[DFT-PBEsol] tetragonal VMo₄Si₁₀ (I4/mmm, #139), at 2.5 gigapascals: computed band-gap energy = 0.00 eV